Simulation summary

Crystal & Space group & Case & Theory & Remark & Result & measured \\
\hline
Ti$_{2}$Fe$_{3}$O$_{8}$ & C2/m & - & r2SCAN meta-GGA & - & density 4.51 g/cm³; energy above competing phases 94 meV/atom; cohesive energy 5.87 eV/atom & - \\
B$_{8}$Se$_{6}$S$_{9}$ & P6$_{3}$/m & - & r2SCAN+rVV10, harmonic & - & lowest optical phonon at Γ (negative if imaginary) by r2SCAN 14 cm⁻¹; highest phonon at Γ without the LO shift by r2SCAN 972 cm⁻¹; lowest phonon among the waves that double the cell (negative if imaginary) by r2SCAN 7 cm⁻¹; most imaginary phonon (negative, or 0 if there is none) by r2SCAN 0 cm⁻¹; top of the phonon spectrum by r2SCAN 975 cm⁻¹; mean phonon frequency by r2SCAN 372 cm⁻¹ & - \\
TiNiPd2 & P4/mmm & - & r2SCAN meta-GGA & - & volume 14 Å³/atom & - \\
tetragonal TlSe & - & - & DFT (PBE) & - & net moment 0.0 μB/atom & - \\
VHf$_{3}$Te$_{2}$ & C2/m & - & r2SCAN+rVV10 & - & largest atomic moment 1.79 μB; magnetisation 0.00 T; size of the spin polarisation at Fermi level 0.0 %; lead of parallel spins over the best other order -39 meV per magnetic atom & - \\
Cd$_{2}$Lu$_{7}$Li$_{7}$O$_{16}$ & Cm & - & HSE06 hybrid DFT & - & volume 12 Å³/atom & - \\
CdHgO$_{2}$ & C2/m & - & HSE06+D3 & - & calculated least direct gap 2.09 eV; density 9.51 g/cm³; energy above competing phases -10 meV/atom & - \\
NbInO$_{4}$ & P2/c & - & r2SCAN+rVV10 & - & net moment 0.0 μB/atom & - \\
MoVCaO$_{6}$ & Cm & - & r2SCAN meta-GGA & the magnetic order is undecided & net moment 0.1 μB/atom & - \\
Au$_{2}$CaBaGe$_{2}$ & P$\bar{3}$m1 & - & DFT (PBE) & - & energy of formation -0.7 eV/atom & - \\
Al$_{2}$La$_{2}$SrO$_{7}$ & I4mm & - & r2SCAN meta-GGA & - & density 6.17 g/cm³; cohesive energy 6.57 eV/atom & - \\
Sn$_{2}$PdBa & Cmcm & - & r2SCAN meta-GGA & - & net moment 0.0 μB/atom & - \\
YRhPtSi & Cmcm & - & r2SCAN meta-GGA & - & density 9.59 g/cm³; energy above competing phases -82 meV/atom; cohesive energy 6.28 eV/atom; states at Fermi level 0.30 per eV per atom & - \\
CoBa$_{2}$O$_{3}$Br & P4/nmm & - & a learned potential, harmonic, on a structure that the potential relaxed and DFT didn't & - & lowest optical phonon at Γ (negative if imaginary) by a learned potential 38 cm⁻¹; highest phonon at Γ without the LO shift by a learned potential 650 cm⁻¹; lowest phonon among the waves that double the cell (negative if imaginary) by a learned potential 23 cm⁻¹; most imaginary phonon (negative, or 0 if there is none) by a learned potential 0 cm⁻¹; top of the phonon spectrum by a learned potential 650 cm⁻¹; mean phonon frequency by a learned potential 225 cm⁻¹ & - \\
Cs$_{2}$P$_{4}$O$_{11}$ & C2 & - & r2SCAN meta-GGA & - & energy of formation -2.3 eV/atom & - \\
Cr$_{2}$EuSi$_{2}$ & I4/mmm & - & r2SCAN meta-GGA & - & density 5.73 g/cm³; energy above competing phases -4 meV/atom; cohesive energy 4.09 eV/atom; states at Fermi level 0.80 per eV per atom & - \\
WCu$_{4}$S$_{5}$ & F$\bar{4}$3m & - & r2SCANh & - & calculated band gap 1.3 eV & - \\
BeNiTi & Pnma & - & r2SCAN meta-GGA & - & energy of formation -0.3 eV/atom & - \\
Bi$_{2}$ScLiNa$_{2}$ & P$\bar{4}$m2 & - & r2SCAN+rVV10 & - & density 4.89 g/cm³; energy above competing phases 41 meV/atom; cohesive energy 2.81 eV/atom & - \\
KWO3 & Pm-3m & - & DFT (PBE) & - & energy of formation -2.1 eV/atom & - \\
CrCs$_{4}$SiP$_{4}$ & P$\bar{1}$ & - & r2SCAN+rVV10 & - & volume 32 Å³/atom & - \\
Ba$_{3}$O$_{2}$F$_{4}$ & C2/m & gap: HSE06 & the Bethe-Salpeter equation (on r2SCAN's bands, from HSE06's gap) & - & photon energy of the first bright exciton (counted from HSE06's gap) 4.53 eV & - \\
PrMnO3 & Pnma & - & r2SCAN+U fit to orders & - & magnon bandwidth by the fit to orders 162 meV; Curie-Weiss temperature by the fit to orders 615 K; spin-wave stiffness by the fit to orders 189 meV Å² & Curie-Weiss temperature = 5 K (antiferromagnetic sample with about 4% Mn4+) \\
CdNa$_{2}$O$_{2}$ & C2 & - & r2SCAN meta-GGA & - & energy of formation -1.3 eV/atom & - \\